Computed values

At the GGA-PBEsol level, the (010) surface of Y3Ru2Ge4 (space group C2/m) (6.4 Å film) shows a surface energy per unit area of 1.65 J m-2. At the GGA-PBEsol level, La2Pd5Pt7Sb2 (space group Fmm2, #42) shows an electronic DOS in a window of about ±0.4 eV centered on the Fermi energy of 0.357 states/eV per atom and a ΔE_mix vs. P4/mmm LaPd6Sb and P4/mmm LaPt6Sb of -17.16 meV atom⁻¹.